First-principles data

DFT-PBEsol run on RuTiS₄ in #65, external pressure of 7.5 GPa finished: maximum first-shell bond length around ruthenium = 2.295 Å, volume change = -5.473 %
DFT-PBE run on NbRu₃O₈ in #65, -1.5% [100] uniaxial strain finished: maximum first-shell bond length around ruthenium = 2.043 Å, mean strain normal to the load axis = 0.659 %
DFT-r2SCAN run on TiTa₅Ru₆ in #10, -1% (010) biaxial strain finished: maximum first-shell bond length around ruthenium = 3.078 Å, relative change in the (010) interplanar spacing = 0.999 %
DFT-PBEsol run on VRuNb₂O₈ in #71 (remark: doubtful) finished: maximum first-shell bond length around ruthenium = 2.033 Å